DFT results

| formula | space group | case | theory | ΔE_sub [eV] |
|---|---|---|---|---|
| monoclinic Ga5AlAs5Sb | Cm | substitutional phosphorus impurity at the antimony site, site fraction 1/4 | PBEsol | -0.72 |